Computed values

Crystal & Symmetry & Functional & Result \\
\hline
Li2Si4O9 & #146 & r²SCAN, of the electrons alone, at long wavelengths & birefringence 0.025; refractive index 1.468 \\
HfNiSi3 & #65 & DFT (r2SCAN) & volume 14.7 Å³/atom \\